DFT results

We ran HSE06 (partly with r2SCAN force constants) + T-matrix and Boltzmann transport on O on P's site in zinc-blende GaP in F-43m (charge +1, no free-carrier scattering, 1e20 defects/cm³) (remark: the same calculation in r2SCAN missed its lab check on dopants that give free carriers; the defect's scattering is probably a little low) and found that its mean defect scattering rate of 0.5 THz phonons is 0.036 ns⁻¹, its mean defect scattering rate of 1 THz phonons is 0.81 ns⁻¹, its mean defect scattering rate of 1.5 THz phonons is 9.0 ns⁻¹, its mean defect scattering rate of 2 THz phonons is 78 ns⁻¹ and its mean defect scattering rate of 3 THz phonons is 41 ns⁻¹.